* KNaRbSb in P63mc, No. 186: MS-PBEl (remark: doubtful: the cell isn't fully relaxed) V/N 42 Å^3/atom
* CuAl2AsTe2 in I-4m2: LDA+U V/N 25 Å^3/atom